compound  space group  functional  density of states within about 0.2 eV of the Fermi level [states/eV per atom]  energy relative to the P213 structure [meV/atom]
cobalt monosilicide (CoSi)  P6_3/mmc  GGA-PBE  0.893  675.7